Simulation summary

Tl6Se2S (space group C2/m), (001) surface
functional: r2SCAN+rVV10
E_surf: 0.32 J/m^2

tetragonal Cu3Co2Se4 (space group P-42m), (211) slab
functional: r²SCAN
E_surf: 0.36 J/m^2

orthorhombic CdGa2Sb2Te (space group Imm2), (100) slab
functional: r²SCAN
E_surf: 0.45 J/m^2

orthorhombic Ta4CoC2 (space group Cmcm), (001) slab
functional: r²SCAN
E_surf: 3.01 J/m^2

tetragonal Cu2GeSb2S6 (space group P-42m), (100) slab
functional: r2SCAN+rVV10
E_surf: 0.36 J/m^2

rhombohedral HfSnSe3 (space group R3m), (11-20) slab
functional: r2SCAN+rVV10
E_surf: 0.80 J/m^2

monoclinic MnGa2Cl8 (space group Pc), (010) slab
functional: r2SCAN+U+rVV10
E_surf: 0.12 J/m^2

PbGeO4 (space group P2/c), (010) surface
functional: r²SCAN
E_surf: 0.92 J/m^2

cubic germanium monoselenide (space group P213), (100) slab
functional: r²SCAN
E_surf: 0.06 J/m^2

monoclinic Tl4SnS4 (space group P2/m), (101) slab
functional: r2SCAN+rVV10
E_surf: 0.25 J/m^2

Mn2Co4GeAs (space group P4/mmm), (100) surface
functional: r²SCAN
E_surf: 1.86 J/m^2

rhombohedral Hf2MnAl3 (space group R-3m), (11-20) slab
functional: r²SCAN
E_surf: 1.94 J/m^2